r²SCAN gives PdAuRe2N4 (space group Pmm2) a net moment of 0.00 μB per atom.